Computed values

Pt₄SSe₇, 2D sheet / HSE06 hybrid DFT (remark: doubtful) / CBM depth below vacuum 4.11 eV
SnGeSSe (Pmc2₁), 2D sheet, 2-layer-thick film / GLLB-SC / direction-averaged hole mass mh (harmonic mean) 0.520 m_0
Sc₄InN₅ (R3̄m) / DFT (PBEsol) / arithmetic mean of the Voigt and Reuss shear moduli 139.1 GPa / aggregate Young's modulus Y (VRH) 340.9 GPa / elastic stiffness constant C11 415.5 GPa / elastic stiffness constant C12 109.3 GPa
AlIn₅P₃As₃ (Cm) / PET-OMat-S (machine-learned potential) / longitudinal sound velocity vl (polycrystalline) 4.494 km s⁻¹ / shear sound speed (polycrystalline) 2.506 km s⁻¹ / θD^el 277.1 K
ZrTiN₂Cl₂ (P2/m), 2D sheet, 1-layer / LDA+U / CBM depth below vacuum 5.70 eV
WMoSe₃S, 2D sheet / DFT-LDA (remark: doubtful) / CBM depth below vacuum 3.67 eV
CdGeCl₆ (R3) / PBE+D3(BJ) / electron effective mass m* 1.02 m_0
TiWMoReS₈ (Pmm2) / r2SCAN meta-GGA / near-Fermi-level density of states (DOS, window half-width ≈ 0.4 eV) 0.162 states/eV per atom
BeSnP₂(110) (I4̄2d), d_slab = 7.6 Å / DFT (PBE) / VBM depth below vacuum 5.15 eV
K₄HfCS₆(010) (Imm2), d_slab = 5.7 Å / r2SCAN meta-GGA / mean nearest-neighbour distance 2.381 Å / separation of the film's two opposite outermost atomic planes 4.030 Å / shortest interatomic distance 1.728 Å
NiFe (P-6m2), (11-20) surface, 7.4 Å film / DFT-LDA / near-Fermi-level density of states (DOS, window half-width ≈ 0.2 eV) 1.170 states/eV per atom / spin polarization near EF -60.60 % / largest atomic spin magnetic moment 2.865 Bohr magnetons
α-GeTe (R3m), (11-20) surface, 12.5 Å film / MACE-MPA-0 (machine-learned potential) / surface formation energy 0.26 J/m²
CrTaO4 (Pmn21), (100) surface, 7.6 Å film / WC (remark: doubtful: it includes the strain energy of another functional's geometry) / surface formation energy 1.53 J/m²
ScGe₂SbSe₅, Bi incorporated on the Se sublattice (next to 6 Ge) in a sheet, Bi doping level: 20% / WC (remark: doubtful) / vacuum work function 4.77 eV
Na₂ScCPO₇ (P2₁/m), As incorporated on the P sublattice, substituted fraction x = 1/4 / HSE06 hybrid DFT / calculated largest gap near EF 5.894 eV / calculated E_gap (HOMO-LUMO) 5.894 eV
WTa₃O₈ (Cmmm) / DFT (PBE) / volume 11.8 Å³ per atom
BiSbSTe2 (R3m) / MS2 (remark: doubtful: it includes the strain energy of another functional's geometry) / E_form -0.15 eV atom⁻¹
Ca₂N(112̄0) (R3̄m), d_slab = 10.7 Å / WC / calculated band gap 0.00 eV
VOCl, neutral missing O atom in a sheet, 24-atom supercell, referenced to the pure elements / DFT (PBEsol) / formation energy E_f 4.99 eV
monoclinic NiWO₄(001), d_slab = 7.4 Å / DFT (PBEsol) / mean nearest-neighbour distance 1.843 Å / separation of the film's two opposite outermost atomic planes 6.553 Å / shortest interatomic distance 1.764 Å
Zn₅S₄Se (R3m) / PET-MAD-S 1.6 (machine-learned potential) / min. optical phonon freq. at Γ (imag. as negative) 44.63 1/cm
HfTi₂VO₈ (Cmmm) / DFT-LDA (remark: doubtful) / near-Fermi-level density of states (DOS, window half-width ≈ 0.4 eV) 0.292 states/eV per atom / spin polarization near EF 74.75 %
Ni₆CuAg₂In₃ (P6̄m2) / DFT (PBEsol) / calculated density 8.740 g/cm^3 / mean nearest-neighbour distance 2.520 Å / unit cell dimension a 4.998 Å / cell parameter along the c axis 8.572 Å / Ag–neighbour distance averaged over the 13 closest atoms 2.900 Å / Cu–neighbour distance averaged over the 13 closest atoms 2.830 Å
Si₂CGe (R3m) / DFT (PBE) / volume 15.4 Å³ per atom